Calculations on nickel at the copper position (NiCu) (site 2 of 3) in Y6CoCu5 in C2/m (1 in every 10 substituted) with BEEF-vdW yield a ΔE_sub of -0.3 eV. Calculations on silicon at the aluminum position (SiAl) (site 2 of 6) in AgCu3Al6 in P3m1 (1 in every 18 substituted) with PET-OMat-S (machine-learned potential) yield a ΔE_sub of 0.8 eV. Calculations on iodine at the tellurium position (ITe) (site 1 of 5) in CdHg5SeTe5 in P1 (1 in every 10 substituted) with OFR2 (remark: doubtful: it includes the strain energy of another functional's geometry) yield a ΔE_sub of -0.1 eV. With r2SCAN+D3(BJ), we obtain for indium at the tin position (InSn) (next to 3 Mg and 6 Yb) in YbMgSn in P31m (1 in every 9 substituted) (remark: doubtful: it includes the strain energy of another functional's geometry) a ΔE_sub of 1.0 eV. With HSE06 hybrid DFT, we obtain for iodine at the selenium position (ISe) in La3BiSe2 in P-3m1 (1 in every 8 substituted) a ΔE_sub of 2.0 eV. Calculations on magnesium at the aluminum position (MgAl) in NiAs-type AlP in P63/mmc (1 in every 18 substituted) with DFT (PBEsol) yield a ΔE_sub of 0.2 eV. Calculations on arsenic at the sulfur position (AsS) (next to 1 Hf and 2 Zr) in a sheet of HfZrTaS6 (1 in every 18 substituted) with r2SCAN meta-GGA yield a ΔE_sub of 2.0 eV. With DFT (PBEsol), we obtain for iron at the chromium position (FeCr) in CrCu7 in Fm-3m (1 in every 4 substituted) a ΔE_sub of -0.2 eV. With SevenNet-0 (machine-learned potential), we obtain for iridium at the nickel position (IrNi) in Ni2In3 in P-3m1 (1 in every 12 substituted) a ΔE_sub of -0.2 eV. Calculations on antimony at the tellurium position (SbTe) (site 2 of 2) in Cd3Zn3S4Te2 in P3m1 (1 in every 8 substituted) with HSE06 hybrid DFT (remark: doubtful: it includes the strain energy of another functional's geometry) yield a ΔE_sub of 1.8 eV. With DFT (PBEsol), we obtain for Si substituting for Sb in ZrPd2Sb in P63/mmc (1 in 8) a ΔE_sub of -0.4 eV. With DFT-LDA, we obtain for Br substituting for S (site 1 of 4) in ZrTeS4 in Pmn21 (1 in 16) (remark: doubtful: it includes the strain energy of another functional's geometry) a ΔE_sub of 0.2 eV. Calculations on barium at the lanthanum position (BaLa) (next to 4 Ag and 8 Si) in La2AgSi3 in Fmmm (1 in every 8 substituted) with BEEF-vdW (remark: doubtful: it includes the strain energy of another functional's geometry) yield a ΔE_sub of 1.0 eV. With AM05, we obtain for Ta substituting for V in VRh3 in Pm-3m (1 in 8) (remark: doubtful: it includes the strain energy of another functional's geometry) a ΔE_sub of -0.8 eV. Calculations on Zn substituting for Al in MnAl12 in Im-3 (1 in 24) with r2SCAN+rVV10 yield a ΔE_sub of 0.2 eV. With HSE06 hybrid DFT, we obtain for lithium at the magnesium position (LiMg) (12-fold site) in Mg8LaZn4 in C2/m (1 in every 16 substituted) (remark: doubtful: it includes the strain energy of another functional's geometry) a ΔE_sub of -0.1 eV. With PET-OMat-S (machine-learned potential), we obtain for osmium at the iron position (OsFe) in FeAl3Si2 in Pbcn (1 in every 4 substituted) a ΔE_sub of -0.3 eV. Calculations on selenium at the phosphorus position (SeP) in InAl4PAs4 in Cm (1 in every 5 substituted) with HSE06 hybrid DFT (remark: doubtful: it includes the strain energy of another functional's geometry) yield a ΔE_sub of 0.8 eV. Calculations on Sb substituting for Te in Pd2MnTe4 in I41/amd (1 in 16) with optB86b-vdW (remark: doubtful: it includes the strain energy of another functional's geometry) yield a ΔE_sub of 0.2 eV. Calculations on lithium at the palladium position (LiPd) in Sc2RhPd in P4/mmm (1 in every 8 substituted) with HSE06 hybrid DFT yield a ΔE_sub of 1.9 eV. Calculations on titanium at the iridium position (TiIr) in L12 NbIr3 (1 in every 24 substituted) with DFT (PBEsol) yield a ΔE_sub of 0.1 eV. With r2SCAN meta-GGA, we obtain for niobium at the zirconium position (NbZr) in ZrInSeS in R3m (1 in every 7 substituted) (remark: doubtful: it includes the strain energy of another functional's geometry) a ΔE_sub of 1.7 eV. Calculations on scandium at the aluminum position (ScAl) in tau-MnAl in P4/mmm (1 in every 16 substituted) with HSE06 hybrid DFT (remark: doubtful) yield a ΔE_sub of 0.5 eV. With r2SCAN meta-GGA, we obtain for silicon at the oxygen position (SiO) (next to 3 Ga) in InGaZnO4 in R3m (1 in every 28 substituted) a ΔE_sub of 6.8 eV.